| Crystal | Space group | System | Method | Remark | Result |
|---|---|---|---|---|---|
| bare rutile SnO2(110) | - | ordered monolayer of the sulfonic acid C6H6O3S (R-SO3H → RSO3* + H*, R = phenyl, H* on a surface anion), 2.33 molecules per nm², 1 per cell | rev-vdW-DF2 | this kind of calculation missed its lab check; sensitive to the slab's thickness | monolayer thickness (from the uncoated surface's top atom to the molecules', not counting H) 3.8 Å |
| hydroxylated m-HfO2(-111) with 2.3 terminal and 2.3 bridging OH groups per nm² | - | band of the O-H stretch of hydrogen-bonded OH bonded to two Hf (2 modes per cell) at the reacting site before the step O-H* + MoOCl4 → O-MoOCl3* + HCl, 1.3 nm² supercell | PBEsol | not checked against measurements; other bonds also changed, which the equation doesn't show; rough, from few k-points | infrared intensity (per cell, summed over both in-plane directions) 5000 km/mol |
| sapphire (Al2O3) | - | (Hf(Al)–N(O)) defect complex, charge +1, spin 1/2, about C1 symmetry, nucleus: Al with 5 O at 1.86 to 2.00 Å and 1 N at 1.91 Å, 1.91 Å from the atom with the most spin | HSE06 | - | quadrupole coupling eQVzz/h of ²⁷Al -5.05 MHz; field-gradient asymmetry η 0.39; net spin on the atom (in its Voronoi cell) 0.001 electrons; net s spin on the atom (in its PAW sphere) -0.002 electrons; net p spin on the atom (in its PAW sphere) -0.003 electrons; net d spin on the atom (in its PAW sphere) 0.001 electrons |
| amorphous In-Zn oxide (In:Zn = 5:1) | - | O atom (bonded to 4 In at 2.12 to 2.35 Å), defect-free, quenched sample 7 | r²SCAN with semicore states | such values missed their lab check; a learned potential made the glass | quadrupole coupling C_Q of ¹⁷O 1.99 MHz |
| bare GaAs(110) surface | - | surface As atom (bonded to 3 Ga, and to F of the adsorbate; 0.4 Å below the adsorbate-free surface's top heavy atom) beside reacted F2 (split into F (on As) and F (on Ga)), coverage 0.74 × 10¹⁴ cm⁻² | PBEsol ΔSCF on r²SCAN+rVV10 geometries | its lab check passed, but had no case like this; other products may be lower | core-level As 3d5/2 binding-energy shift (relative to the substrate's own line) 1.20 eV |
| InAlP2 | #115 | Zn(i) center | r2SCAN | - | Bader charge of the Zn atom (defect charge +2) 0.69 e; Bader charge of the Zn atom (defect charge +1) 0.49 e; Bader charge of the Zn atom (defect charge 0) -0.05 e |
| gaseous WF5(NH2) | - | name: amidopentafluorotungsten | binary-encounter-Bethe (BEB) theory on G0W0 levels//ωB97X-D3(BJ) | not checked against measurements | total electron-impact ionization cross section at 12 eV 0.0122 Å²; total electron-impact ionization cross section at 15 eV 0.247 Å²; total electron-impact ionization cross section at 20 eV 2.03 Å²; total electron-impact ionization cross section at 30 eV 5.87 Å²; total electron-impact ionization cross section at 50 eV 9.93 Å²; total electron-impact ionization cross section at 70 eV 11.6 Å² |
| rutile GeO2 | P42/mnm | Al on Ge's site next to a vacancy of O, in its lowest form at each charge | DD-r²SCAN | not checked against measurements | relaxation volume (charge -1, Fermi level at the valence band top) 1.3 Å³; relaxation volume (charge -1, Fermi level at the conduction band bottom) -7.0 Å³; slope of the formation energy with tensile biaxial strain in the (001) plane (charge -1, Fermi level at the valence band top) -137 meV/%; slope of the formation energy with tensile strain under uniaxial stress along [100] (charge -1, Fermi level at the valence band top) -36 meV/% |
| (101) face of α-cristobalite (SiO2) bearing 4.9 single silanols (≡Si–OH) per square nanometre | - | reaction In-O-H* + Zr(NMe2)4 → In-O-Zr(NMe2)3* + HNMe2 (next cycle's ligand exchange; following O-H* + InMe3 → O-InMe2* + CH4 and then O-InMe2* + H2O → O-InMe(OH)* + CH4 and then O-InMe(OH)* + H2O → O-In(OH)2* + CH4; the grafted In is bonded to one O and one OH of the surface), 1.63 nm² surface cell | HSE06-D3(BJ)//r²SCAN+rVV10 | not checked against measurements; the starting surface has a lower form | adsorption energy before reaction (negative if bound) -2.20 eV; reaction energy (from the separated reactants to the separated products) -1.50 eV; reaction energy (from the separated reactants to the separated products, at the best site found) -1.82 eV; reaction energy (from the separated reactants to the adsorbed products, before desorption) -2.88 eV; desorption energy of the gaseous product 1.38 eV |
| GaAlAs2 (P-4m2) doped with silicon to 3.4×10²⁰ cm⁻³ (3.12% of the gallium sites) | - | neutral dopants arranged periodically in an ordered alloy, fixed undoped r2SCAN cell, without spin-orbit interaction | TASK on r²SCAN geometries | the same calculation in HSE06 missed its lab check | calculated change in the band gap (undoped host with as many electrons in jellium) -0.008 eV |
| dimer-reconstructed Ge(100)-(2×1) surface with each dimer atom capped by one H | - | etch step (*Ge)2GeBr2 + Br(g) → (*Ge)GeBr3 + *Ge• (Br• breaking the Ge-Ge back bond; once the site has reacted with 1 HBr), surface unit cell of 1.28 nm² | rev-vdW-DF2//r²SCAN+rVV10 | not checked against measurements; its electronic state is in doubt; the radical is already chemically bound; without the halogen atom's spin-orbit coupling | adsorption energy before reaction (negative if bound) -1.43 eV |
| wurtzite AlN | #186 | (Si(Al)–Zr(Al)) defect complex, most stable configuration of each charge state | r2SCAN | not checked against measurements | lowest principal value of the elastic dipole (positive if it expands the crystal) (charge +1, Fermi level at the valence band top) 4.8 eV; middle principal value of the elastic dipole (positive if it expands the crystal) (charge +1, Fermi level at the valence band top) 9.3 eV; highest principal value of the elastic dipole (positive if it expands the crystal) (charge +1, Fermi level at the valence band top) 10.7 eV |
| zinc-blende AlAs | F-43m | O on As's site next to Si on Al's site, charge 0, C3v symmetry, atom: the defect's O, with 3 Al as neighbours | r2SCAN | - | on-site force constant (stiffest axis, with all other atoms held) 11.8 eV/Å²; on-site force constant (middle axis, with all other atoms held) 11.8 eV/Å²; on-site force constant (softest axis, with all other atoms held) 5.65 eV/Å² |
| interstitial H in amorphous In2O3 (in cells of 150 atoms) | - | averaged over sites | HISS | a learned potential made the glass; not checked against measurements | transition level below conduction band (+1/-1, counting only the hydride at -1) -1.18 eV |
| amorphous InGaZnO_x (In/Ga/Zn molar ratio 1/1/2) | - | Zn atom (bonded to 5 O; 3.77 Å from the defect) at interstitial H (charge -1; as H on metal; nearest metals Ga at 1.7 Å, Zn at 1.8 Å, Zn at 2.3 Å, Ga at 2.4 Å and Ga at 3.5 Å) | r2SCAN | not checked against measurements; a learned potential made the glass; usually not the lowest form at this charge; without the cell's charged background, about 0.2 eV higher per unit of positive charge; with the core hole its sign may differ | initial-state Zn 1s binding-energy shift (relative to its element's mean in the defect-free film) 0.07 eV; initial-state Zn 1s binding-energy shift (relative to the same atom without the defect) -0.07 eV |
| the reaction CH3C(O)2CHC(CH2)O* + O* → CH3C(O)2CHC(CH)O* + OH* on Ir(100) | - | - | optB88-vdW//rev-vdW-DF2 | not checked against measurements | reaction energy (each species adsorbed separately) 0.03 eV |